{"compound": "Ti4WSi3", "space_group": "I4/mcm", "method": "r2SCAN", "rigidity modulus [GPa]": 112.1, "Young modulus [GPa]": 276}
{"compound": "TaVOs4Ga2", "space_group": "P4/mmm", "method": "PBE", "rigidity modulus [GPa]": 124, "Young modulus [GPa]": 323}